Computed values

With DFT (PBE), we obtain for Ga3AlS6(010) surface (No. 8) (7.3 Å film) (remark: doubtful: the cells may differ in a second way, such as a distortion that only some of them made, so their differences needn't come from the stated change) an ionization energy of 5.54 eV.